amorphous Al2O3 with 7.2 OH per nm², reaction [C5H9O2]* + MoO2Cl2 → Cl* + [C5H9O2]MoO2Cl at a full inhibitor layer of pivalic acid (bound by tBuCOOH + OH* → C5H9O2* + H2O; 3.6 per nm²), less one molecule per cell,, 1.11 nm² cell, gas at 10 Pa
functional: transition-state theory on HSE06-D3(BJ)//r2SCAN+rVV10
remark: not checked against measurements; from a constrained structure, not a true saddle; one patch of a glass that a learned potential made; the products lie above the transition state; the slab has a lower form; with estimated vibrations
log10 of the site-normalised net rate (s⁻¹) at 250 °C, parallel reactions not considered: -9.2
log10 of the site-normalised net rate (s⁻¹) at 400 °C, parallel reactions not considered: -7.2
log10 of the site-normalised net rate (s⁻¹) at 550 °C, parallel reactions not considered: -5.9

amorphous HfO2 with 6.7 OH per nm², reaction O-H* + Ru(tmm)(CO)3 → O-Ru(CO)3(tmm·H)* (Ru(tmm)(CO)3 = tricarbonyl(trimethylenemethane)ruthenium) at a full inhibitor layer of trimethoxy(propyl)silane (bound by Si(nPr)(OMe)3 + H* → SiC5H13O2* + CH4O; 2.5 per nm²), less one molecule per cell,, 1.19 nm² cell, gas at 10 Pa
functional: transition-state theory on r2SCAN+rVV10
remark: not checked against measurements; one patch of a glass that a learned potential made; other bonds change too; with estimated vibrations
log10 of the site-normalised net rate (s⁻¹) at 150 °C, parallel reactions not considered: -10.7
log10 of the site-normalised net rate (s⁻¹) at 250 °C, parallel reactions not considered: -9.0
log10 of the site-normalised net rate (s⁻¹) at 350 °C, parallel reactions not considered: -8.2

clean Ru(0001) surface, reaction MoO2Br2 → MoOBr2* + O*, supercell area 1.01 nm², p_gas = 10 Pa
functional: transition-state theory on r2SCAN+rVV10
remark: this method missed its lab check on sticking probabilities; a higher saddle may lie on the way; a lower path may exist; a structure isn't fully relaxed; other bonds change too; the adsorbed molecule has a nearly broken bond; the product can fall back, so it assumes a further step that takes 1 s; with estimated vibrations
log10 of the site-normalised net rate (s⁻¹) at 150 °C, parallel reactions not considered: -5.7
log10 of the site-normalised net rate (s⁻¹) at 250 °C, parallel reactions not considered: -2.4
log10 of the site-normalised net rate (s⁻¹) at 350 °C, parallel reactions not considered: -1.7
log10 of the site-normalised net rate (s⁻¹) at 450 °C, parallel reactions not considered: -1.4

bare Mo(110), reaction MoCl5 → MoCl4* + Cl* at a full inhibitor layer of 3-hexyne (bound by hexyne → C6H9* + ½ H2; 3.3 per nm²), less one molecule per cell,, 1.54 nm² cell, gas at 10 Pa
functional: transition-state theory on r2SCAN+rVV10
remark: not checked against measurements; an unconfirmed saddle; other bonds change too; the product can fall back, so it assumes a further step that takes 1 s; with estimated vibrations
log10 of the site-normalised net rate (s⁻¹) at 250 °C, parallel reactions not considered: 3.6
log10 of the site-normalised net rate (s⁻¹) at 400 °C, parallel reactions not considered: 2.9
log10 of the site-normalised net rate (s⁻¹) at 550 °C, parallel reactions not considered: 2.4

amorphous SiO2 with 4.1 Si-CH3 per nm², reaction MoOCl4 → MoOCl3* + Cl* (opening one of the surface's Si-O bonds), 1.45 nm² cell, gas at 10 Pa
functional: transition-state theory on ωB97M-V//r2SCAN+rVV10
remark: r2SCAN+rVV10 missed its lab check on sticking probabilities; a higher saddle may lie on the way; may include the release of crowding strain; one patch of a glass that a learned potential made; the product can fall back, so it assumes a further step that takes 1 s; the slab may have a lower form; with estimated vibrations
log10 of the site-normalised net rate (s⁻¹) at 150 °C, parallel reactions not considered: -17.0
log10 of the site-normalised net rate (s⁻¹) at 250 °C, parallel reactions not considered: -16.3
log10 of the site-normalised net rate (s⁻¹) at 350 °C, parallel reactions not considered: -15.8
log10 of the site-normalised net rate (s⁻¹) at 450 °C, parallel reactions not considered: -15.4

amorphous WO₃ with 4.1 OH/nm² (model of the native oxide on W), reaction O-H* + Ru(EtCp)2 → O-Ru(EtCp)* + EtCpH (Ru(EtCp)2 = bis(ethylcyclopentadienyl)ruthenium) at a full inhibitor layer of trimethoxy(propyl)silane (bound by Si(nPr)(OMe)3 + H* → SiC5H13O2* + CH4O; 2.0 per nm²), supercell area 1.46 nm², p_gas = 10 Pa
functional: transition-state theory on r2SCAN+rVV10
remark: not checked against measurements; a surface atom is drawn up, over an unknown barrier; no saddle was found; one patch of a glass that a learned potential made; the products lie above the transition state; with estimated vibrations
log10 of the site-normalised net rate (s⁻¹) at 150 °C, parallel reactions not considered: -32.0
log10 of the site-normalised net rate (s⁻¹) at 250 °C, parallel reactions not considered: -26.2
log10 of the site-normalised net rate (s⁻¹) at 350 °C, parallel reactions not considered: -22.2

amorphous Si₃N₄ surface with 4.3 NH₂ nm⁻² and 4.3 NH nm⁻², reaction N-H* + MoO2Cl2 → N-MoO2Cl* + HCl at a full inhibitor layer of acetylacetone (enol) (bound by Hacac + NH2* → C5H7O2* + NH3; 3.4 per nm²), less one molecule per cell,, supercell area 1.16 nm², p_gas = 10 Pa
functional: transition-state theory on HSE06-D3(BJ)//r2SCAN+rVV10
remark: not checked against measurements; its edge-sharing tetrahedra may be unusually reactive; one patch of a glass that a learned potential made; the slab has a lower form; with estimated vibrations
log10 of the site-normalised net rate (s⁻¹) at 250 °C, parallel reactions not considered: -2.2
log10 of the site-normalised net rate (s⁻¹) at 400 °C, parallel reactions not considered: -2.0
log10 of the site-normalised net rate (s⁻¹) at 550 °C, parallel reactions not considered: -1.8

bare TiN(100), reaction [C6H6N]* + Mo(PhEt)2 → [C6H6N]Mo(PhEt)* + PhEt (Mo(PhEt)2 = bis(ethylbenzene)molybdenum) at a full inhibitor layer of aniline (bound by aniline → C6H6N* + ½ H2; 4.5 per nm²), 1.78 nm² cell, gas at 10 Pa
functional: transition-state theory on r2SCAN+rVV10
remark: not checked against measurements; a structure isn't fully relaxed; from a constrained structure, not a true saddle; the final products' energy is unknown; with estimated vibrations
log10 of the site-normalised net rate (s⁻¹) at 150 °C, parallel reactions not considered: -67.6
log10 of the site-normalised net rate (s⁻¹) at 250 °C, parallel reactions not considered: -55.0
log10 of the site-normalised net rate (s⁻¹) at 350 °C, parallel reactions not considered: -46.5

Si(100)-(2×1) with H-Si-Si-H surface dimers (one H per dimer atom), reaction Si-H* + Si2H6 → Si-SiH3* + SiH4, supercell area 1.18 nm², p_gas = 10 Pa
functional: transition-state theory on r2SCAN+rVV10
remark: this method missed its lab check on sticking probabilities
log10 of the site-normalised net rate (s⁻¹) at 150 °C, parallel reactions not considered: -21.1
log10 of the site-normalised net rate (s⁻¹) at 250 °C, parallel reactions not considered: -16.9
log10 of the site-normalised net rate (s⁻¹) at 350 °C, parallel reactions not considered: -14.0
log10 of the site-normalised net rate (s⁻¹) at 450 °C, parallel reactions not considered: -11.9

clean W(110) surface, reaction Mo(NMe2)4 → C8H23MoN4* + H* (by C-H scission; Mo(NMe2)4 = tetrakis(dimethylamido)molybdenum) at a full inhibitor layer of acetylacetone (enol) (bound by Hacac → C5H7O2* + ½ H2; 2.7 per nm²), less one molecule per cell,, supercell area 1.48 nm², p_gas = 10 Pa
functional: transition-state theory on optB88-vdW//r2SCAN+rVV10
remark: not checked against measurements; an unconfirmed saddle; assumes that the H is carried off; its electronic state is in doubt; with estimated vibrations
log10 of the site-normalised net rate (s⁻¹) at 150 °C, parallel reactions not considered: 0.5
log10 of the site-normalised net rate (s⁻¹) at 250 °C, parallel reactions not considered: -0.7
log10 of the site-normalised net rate (s⁻¹) at 350 °C, parallel reactions not considered: -1.6

clean Co(0001) surface, reaction Hacac → C5H7O2* + H* (by C-H scission; Hacac = acetylacetone (enol)), supercell area 0.84 nm², p_gas = 10 Pa
functional: transition-state theory on rev-vdW-DF2//r2SCAN+rVV10
remark: this method missed its lab check on sticking probabilities; assumes that the H is carried off
log10 of the site-normalised net rate (s⁻¹) at 150 °C, parallel reactions not considered: 4.4
log10 of the site-normalised net rate (s⁻¹) at 250 °C, parallel reactions not considered: 4.3
log10 of the site-normalised net rate (s⁻¹) at 350 °C, parallel reactions not considered: 3.8
log10 of the site-normalised net rate (s⁻¹) at 450 °C, parallel reactions not considered: 3.1

OH-terminated amorphous Ta₂O₅ (4.7 OH nm⁻²), reaction O-H* + Ru(EtCp)(NC4H4) → O-Ru(NC4H4)* + EtCpH (Ru(EtCp)(NC4H4) = (ethylcyclopentadienyl)(pyrrolyl)ruthenium), supercell area 1.27 nm², p_gas = 10 Pa
functional: transition-state theory on HSE06-D3(BJ)//r2SCAN+rVV10
remark: r2SCAN+rVV10 missed its lab check on sticking probabilities; one patch of a glass that a learned potential made; the product can fall back, so it assumes a further step that takes 1 s; the slab has a lower form; with estimated vibrations
log10 of the site-normalised net rate (s⁻¹) at 150 °C, parallel reactions not considered: -21.0
log10 of the site-normalised net rate (s⁻¹) at 250 °C, parallel reactions not considered: -13.8
log10 of the site-normalised net rate (s⁻¹) at 350 °C, parallel reactions not considered: -8.9
log10 of the site-normalised net rate (s⁻¹) at 450 °C, parallel reactions not considered: -5.8